Simulation summary

DD-PBE0 on HSE06 geometries gives tin incorporated on the hafnium sublattice (SnHf) in monoclinic HfO2 (charge +1, spin 1/2, about C1 symmetry, nucleus: Hf with 7 O at 2.04 to 2.24 Å, 2.24 Å from the atom with the most spin) (remark: the isotropic part lacks core polarization) an A_iso(¹⁷⁷Hf) of -13.9 MHz and an axial part (A∥ − A_iso)/2 of the ¹⁷⁷Hf hyperfine tensor of -0.69 MHz.